r2SCAN+D3(BJ) run on Ag3ScCa2 (P4/mmm), neutral v_Ag defect (13-fold site), 24-atom supercell, referenced to the pure elements finished: formation energy E_f = 1.39 eV
HSE06 run on Pd3NbZr4, (110) slab, ~7 Å thick finished: calculated energy band gap = 0.00 eV
PET-OMat-S (machine-learned potential) run on Sn3Co2Fe2Cu2Ge (Pmm2) finished: transverse acoustic velocity v_T in polycrystalline form = 2.687 km/s, elastic Debye temperature θ_D = 359.5 K
HSE03 run on A15 PtNb3 (Pm-3n) finished: density of electronic states g(E) within roughly 0.4 eV on either side of the Fermi level = 0.937 states/eV per atom
HSE06 run on WSi5C6 (P2), P_C defect (next to 3 Si and 1 W), 1 of 12 replaced finished: substitution energy = 0.72 eV
r²SCAN run on Pd2Ge (I4/mmm), Ga_Ge defect, 1 of 8 replaced finished: substitution energy = -0.26 eV
SG4 run on alpha-CaF2 (311), thickness t = 4.9 Å finished: conduction band minimum below the vacuum level = 1.21 eV
r²SCAN run on GaIn3Mg2O8 (R-3m) finished: lattice constant a = 6.253 Å, c lattice constant = 15.11 Å